Calculated properties

RPBE on rescaled rev-vdW-DF2 geometries predicts that out-diffusion of nitrogen at the (10-11) face of ruthenium (3 N adatoms per cell (4.5 per nm²), the least tightly bound one going from its lowest-energy absorbed state 2.15–4.3 Å deep to the lowest-energy one up to 2.15 Å deep, the rest staying on the surface) (remark: not checked against measurements; not the effective barrier, as the route passes a lower minimum that would trap the atom) has an energy of the saddle point relative to the starting site, without zero-point energy of 1.11 eV. BEEF-vdW on rescaled rev-vdW-DF2 geometries gives outward H diffusion at Al-terminated θ-CuAl2(001) (7 H adatoms per cell (9.6 per nm²), the least tightly bound one going from its lowest-energy absorbed state 2.15–5 Å deep to the lowest-energy one up to 2.15 Å deep, the rest staying on the surface) (remark: not checked against measurements; a lower minimum on the inner side makes the barrier from there higher; the saddle leads to a state with another adatom moved; not the effective barrier, as the route passes a lower minimum that would trap the atom) an energy of the saddle point relative to the starting site, without zero-point energy of 0.33 eV. r2SCAN+rVV10 on rescaled rev-vdW-DF2 geometries gives inward migration of Si at Al-terminated γ-TiAl(110) (indices of the four-atom cell, 1.5 Si atoms/nm², from its most stable site up to 2.15 Å deep to that 2.15 to 5 Å deep) (remark: not checked against measurements; the slab may have a lower magnetic state; a whole plane shifted sideways, so it may depend on the slab's size; metastable, as a structure with a displaced host atom lies over 1 eV lower; the saddle leads to a state with a displaced host atom; not the effective barrier, as the route passes a lower minimum that would trap the atom) an energy of the saddle point relative to the starting site, without zero-point energy of 0.98 eV. RPBE on rescaled rev-vdW-DF2 geometries predicts that upward diffusion of subsurface carbon at the Ni/Si-terminated (111) facet of NiSi (cell axes b < a < c, 1.3 C per nm², starting at the favoured site 2.15–4.3 Å deep and ending at the favoured site ≤ 2.15 Å deep) (remark: not checked against measurements; not the effective barrier, as the route passes a lower minimum that would trap the atom) has an energy of the saddle point relative to the starting site, without zero-point energy of 0.77 eV. rev-vdW-DF2 gives outward diffusive transport of fluorine at the stepped (211)-oriented Rh surface (4 F adatoms per cell (5.6 per nm²), the least tightly bound one going from its lowest-energy absorbed state 2.15–4.3 Å deep to the lowest-energy one up to 2.15 Å deep, the rest staying on the surface) (remark: not checked against measurements; the saddle leads to a state with a displaced host atom; not the effective barrier, as the route passes a lower minimum that would trap the atom) an energy of the saddle point relative to the starting site, without zero-point energy of 0.29 eV.